First-principles data

| Formula | Symmetry | System | Functional | Remark | Result |
|---|---|---|---|---|---|
| La₄N₅Y | I4 | T = 300 K | r2SCAN | - | median heat-carrier MFP 9.4 nm; median phonon group velocity (heat-carrying modes) 2.7 km s⁻¹; median lifetime of the phonons responsible for heat conduction 3.7 ps |
| ScAlO3 | R-3 | - | r2SCAN | - | Sc-projected mean phonon frequency 299 cm⁻¹; Al-projected mean phonon frequency 401 cm⁻¹; O-projected mean phonon frequency 473 cm⁻¹ |
| CaMnO₆Te | P3̄1c | - | r2SCAN+U | without LO-TO splitting | top zone-centre optical mode 721 cm⁻¹ |
| IPr₃S₈Si₂ | C2/c | - | r2SCAN | - | largest phonon frequency in the Brillouin zone 578 cm⁻¹; ω_LO,max at Γ 578 cm⁻¹; mean vibrational frequency 226 cm⁻¹; Θ_D from the first moment of the phonon DOS 434 K; width of the largest phonon bandgap 103 cm⁻¹; zero-point energy 42.1 meV atom⁻¹ |
| In₃S₆Y | P2₁/m | holes | HSE06 + spin-orbit coupling | - | thermopower at 600 K for a doping level of 1e+18 cm⁻³ 671 uV/K; thermopower at 600 K for a doping level of 1e+19 cm⁻³ 473 uV/K; thermopower at 600 K for a doping level of 1e+20 cm⁻³ 276 uV/K; thermopower at 600 K for a doping level of 1e+21 cm⁻³ 82 uV/K |
| AmF₈K₃ | I4/mmm | - | r2SCAN | has imaginary modes; without LO-TO splitting | top zone-centre optical mode 488 cm⁻¹ |
| Nb3Si | I-4 | at 600 K | r2SCAN | metallic, and in good metals electrons carry most of the heat; the lattice part leaves out scattering by electrons, so may be too high | lattice thermal conductivity κ_L 3.4 W/m·K; lattice thermal conductivity κ_l in the absence of isotopic disorder 3.4 W/m·K; lattice thermal conductivity κ_L for 100 nm grains 2.4 W/m·K; lattice contribution to the thermal diffusivity 1.4 mm²/s; volumetric specific heat at constant volume 2.37 MJ/(m³ K); anharmonic phonon line width in % of frequency (heat-capacity-weighted average) 1.5 |
| Li₄O₄Ti | Cmcm | - | r2SCAN | - | dω_max/dP 4.8 cm-1/GPa; mode Grüneisen parameter γ of the highest optical phonon 0.53; lowest mode Grüneisen parameter γ_i, excluding modes below 50 cm-1 0.06; modulus of volume elasticity 86 GPa |
| NdMgPt | P-62m | - | r2SCAN | - | resistivity ρ_a at T = 300 K 85 micro-ohm cm; c-axis resistivity at 300 K 39 micro-ohm cm |
| AgO₄PdRh | Imma | electrons | r2SCAN + spin-orbit coupling | The undoped crystal's own electrons and holes change the coefficient by 10 μV/K or more up to 10¹⁸ per cm³ at 300 K, up to 10¹⁹ at 600 K and up to 10²⁰ at 900 K, and the second set's often at heavier doping and lower temperature too. Those values hang on the gap, and on giving electrons and holes the same relaxation time. r2SCAN usually makes a gap too narrow. HSE06 gives these bands a gap of 1.21 eV | maximum PF/τ at 300 K with a Seebeck coefficient of at least 100 μV/K in magnitude 13 ×10¹⁰ W/(m K² s) |
| La3AlO6 | Cmc21 | electrons | r2SCAN + spin-orbit coupling | - | thermopower at 300 K for a doping level of 1e+18 cm⁻³ -606 uV/K; thermopower at 300 K for a doping level of 1e+19 cm⁻³ -410 uV/K; thermopower at 300 K for a doping level of 1e+20 cm⁻³ -232 uV/K; thermopower at 300 K for a doping level of 1e+21 cm⁻³ -103 uV/K |
| dolomite-type SrSn(BO3)2 | R-3 | - | r2SCAN | - | ∂P_a/∂T at constant strain at 300 K 1.6 MPa/K; thermal pressure coefficient along the b axis at 300 K 1.6 MPa/K; ∂P_c/∂T at constant strain at 300 K 1.3 MPa/K |
| CsPb | I4₁/acd | - | r2SCAN | - | largest phonon frequency in the Brillouin zone 133 cm⁻¹; mean vibrational frequency 53 cm⁻¹; Θ_D from the first moment of the phonon DOS 102 K; width of the largest phonon bandgap 36 cm⁻¹; zero-point energy 9.9 meV atom⁻¹; c_V(298 K) 0.146 J/g·K |
| BaAg2SnTeS3 | P1 | holes | r2SCAN + spin-orbit coupling | The undoped crystal's own electrons and holes change the coefficient by 10 μV/K or more up to 10¹⁸ per cm³ at 900 K, and the second set's often at heavier doping and lower temperature too. Those values hang on the gap, and on giving electrons and holes the same relaxation time. r2SCAN usually makes a gap too narrow. HSE06 gives these bands a gap of 1.31 eV | peak relaxation-time-normalized power factor at 300 K 3.2 ×10¹⁰ W/(m K² s); peak relaxation-time-normalized power factor at 600 K 8.7 ×10¹⁰ W/(m K² s); peak relaxation-time-normalized power factor at 900 K 16 ×10¹⁰ W/(m K² s) |
| Cl₅CsSr₂ | Immm | - | r2SCAN+rVV10 | - | Cs root mean square displacement (1D RMSD) at 0 K 0.053 Å; Sr root mean square displacement (1D RMSD) at 0 K 0.046 Å; Cl root mean square displacement (1D RMSD) at 0 K 0.063 Å |
| AgF₄Sc | P2₁/c | - | r2SCAN | - | largest phonon frequency in the Brillouin zone 630 cm⁻¹; ω_LO,max at Γ 630 cm⁻¹; mean vibrational frequency 236 cm⁻¹; Θ_D from the first moment of the phonon DOS 454 K; width of the largest phonon bandgap 0 cm⁻¹; zero-point energy 44.0 meV atom⁻¹ |
| BaHfN₂ | P4/nmm | electrons | r2SCAN + spin-orbit coupling | - | maximum PF/τ at 600 K with a Seebeck coefficient of at least 100 μV/K in magnitude 15 ×10¹⁰ W/(m K² s); maximum PF/τ at 900 K with a Seebeck coefficient of at least 100 μV/K in magnitude 32 ×10¹⁰ W/(m K² s) |
| Ag₂Ba₂CaS₄ | C2/m | T = 300 K | r2SCAN+rVV10 | - | phonon frequency at which cumulative κ_lat reaches 50% of the total 32 cm⁻¹; phonon frequency at which cumulative κ_lat reaches 90% of the total 144 cm⁻¹ |
| Ba₄CoNbO₈ | Cmmm | T = 600 K | r2SCAN+U | - | κ_lat (a axis) 2.4 W/m·K; κ_lat (b axis) 2.0 W/m·K; κ_L,c 2.3 W/m·K |
| AcSI | R-3m | at 600 K | r2SCAN+rVV10 | - | median speed of heat-carrying phonons along the highest-κ direction 1.2 km s⁻¹; median lifetime of phonons carrying heat along the best-conducting direction 9.9 ps |
| Ag₂GeHgS₃Te | Cm | - | r2SCAN | - | binding energy E_b of the Frohlich hole polaron 20 meV; electron polaron binding energy (Fröhlich model) 7 meV |
| Al₂MgO₄ | P3m1 | - | r2SCAN | - | Mg-projected mean phonon frequency 381 cm⁻¹; Al-projected mean phonon frequency 431 cm⁻¹; O-projected mean phonon frequency 518 cm⁻¹ |
| NbO₄Sc | Pnc2 | - | r2SCAN | signs depend on the cell's orientation | piezoelectric stress constant (e15) 0.31 C/m2; piezoelectric stress constant (e24) 2.33 C/m2; piezoelectric stress constant (e31) 0.54 C/m2; piezoelectric stress constant (e32) 0.95 C/m2; piezoelectric stress constant (e33) 1.27 C/m2 |
| Al₂Mg₂N₄Sr | Cm | - | r2SCAN | - | mean onsite force constant of the strontium atoms 109 N/m; mean onsite force constant of the magnesium atoms 211 N/m; mean onsite force constant of the aluminum atoms 310 N/m; mean onsite force constant of the nitrogen atoms 248 N/m |